1. LaRh2InBi (space group I4mm): LAK (remark: doubtful: it includes the strain energy of another functional's geometry) heat of formation -0.45 eV per atom
2. Ba2CrMnO6 (space group Fm-3m): PBE+U heat of formation -2.45 eV per atom
3. Hg2PbS2Se (space group I-4m2): PET-OMAD-S (machine-learned potential) heat of formation -0.22 eV per atom
4. monoclinic In₂GaBN₄ (space group Pm): DFT (LDA) (remark: doubtful: it includes the strain energy of another functional's geometry) heat of formation -0.33 eV per atom
5. trigonal MgZnSe₂ (space group P3m1): DFT-PBEsol heat of formation -0.92 eV per atom
6. orthorhombic In₄PbI₆ (space group Pbam): DFT-PBE (remark: doubtful: it includes the strain energy of another functional's geometry) heat of formation -0.61 eV per atom
7. SrCaNb2O6 (space group Fm-3m): rSCAN (remark: doubtful: it includes the strain energy of another functional's geometry) heat of formation -3.09 eV per atom
8. orthorhombic Ba₂SrTi₃O₉ (space group Pmm2): vdW-DF-cx (remark: doubtful: it includes the strain energy of another functional's geometry) heat of formation -3.32 eV per atom
9. tetragonal Ti₃Si (space group P4₂/n): DFT (r2SCAN) heat of formation -0.53 eV per atom
10. tetragonal Lu₂FeGa₈ (space group P4/mmm): PET-OMat-S (machine-learned potential) heat of formation -0.41 eV per atom
11. tetragonal GeSiO₄ (space group P-42₁m): DFT (r2SCAN) (remark: doubtful: it includes the strain energy of another functional's geometry) heat of formation -2.36 eV per atom
12. triclinic ZrTi₂Si₃O₁₂ (space group P1): SevenNet-l3i5+D3(BJ) (machine-learned potential) heat of formation -2.89 eV per atom
13. cubic LiRuCd₂ (space group Fm-3m): PET-OMat-S (machine-learned potential) heat of formation 0.08 eV per atom
14. Fe3CoB4 (space group C222): DFT-PBE (remark: doubtful: it includes the strain energy of another functional's geometry) heat of formation -0.34 eV per atom
15. monoclinic Sn₂SSeTe₂ (space group Cm): DFT (LDA) (remark: doubtful: it includes the strain energy of another functional's geometry) heat of formation -0.10 eV per atom
16. monoclinic ScGaN₂ (space group C2): DFT-PBE heat of formation -0.89 eV per atom
17. monoclinic In₄AlP₄As (space group Cm): SevenNet-0 (machine-learned potential) heat of formation -0.29 eV per atom
18. rhombohedral Cs₂FI (space group R-3m): revPBE+D3(BJ) heat of formation -2.20 eV per atom
19. tetragonal YAlO₃ (space group I4/mcm): DFT-PBE heat of formation -3.25 eV per atom [expt.: YAlO3 (perovskite, Pnma): formation enthalpy -1813.4 kJ/mol (298 K)]
20. orthorhombic Pb₂SSe (space group Pmn2₁): DFT-PBE (remark: doubtful: it includes the strain energy of another functional's geometry) heat of formation -0.54 eV per atom
21. Mg6S5Se (space group P3m1): DFT-PBEsol heat of formation -1.38 eV per atom
22. orthorhombic InBAsSb (space group Pmm2): DFT-PBEsol (remark: doubtful: it includes the strain energy of another functional's geometry) heat of formation 0.31 eV per atom
23. Cr3Co3Ir2 (space group P-6m2): DFT (LDA) heat of formation -0.10 eV per atom
24. tetragonal TaMoN₂ (space group P4/mmm): SCAN (remark: doubtful: it includes the strain energy of another functional's geometry) heat of formation -0.52 eV per atom
25. hexagonal ZnSe₂ (space group P6₃/mmc): r2SCAN+D3(BJ) (remark: doubtful: it includes the strain energy of another functional's geometry) heat of formation -0.06 eV per atom
26. trigonal Mo₃ReS₆Se₂ (space group P3m1): PET-OMat-S (machine-learned potential) (remark: doubtful: it includes the strain energy of another functional's geometry) heat of formation -0.67 eV per atom
27. monoclinic Co₃Ni₃Sn₄S₄ (space group Cm): DFT-PBEsol heat of formation -0.45 eV per atom
28. trigonal MoSeTe (space group P-3m1): r2SCAN+rVV10 (remark: doubtful: it includes the strain energy of another functional's geometry) heat of formation -0.48 eV per atom
29. trigonal Ca₃CoGe₅O₁₄ (space group P321): PBE+U heat of formation -2.45 eV per atom
30. hexagonal ZrTiInC (space group P-6m2): rev-vdW-DF2 (remark: doubtful: it includes the strain energy of another functional's geometry) heat of formation -0.73 eV per atom
31. monoclinic HfZrSi₂O₈ (space group Cm): DFT-PBEsol heat of formation -3.04 eV per atom
32. BaCl2 (space group P-62m): r2SCAN+rVV10 (remark: doubtful: it includes the strain energy of another functional's geometry) heat of formation -2.97 eV per atom [expt.: BaCl2 (Pnma): formation enthalpy -860 kJ/mol (standard enthalpy, from Born-Haber cycle data)]